Simulation summary

Calculations on one impact of a neutral 8 eV He atom on bare W(100) surface (impacting along the normal, in-plane distances 1.29 Å and 1.64 Å from two uppermost W atoms, at 0 K) with PBEsol molecular dynamics (remark: not checked against measurements; the slab relaxed to another structure in this functional; one trajectory, not a mean) yield a reflected He kinetic energy of 6.64 eV and a final-to-initial energy ratio of scattered He of 83.0 %.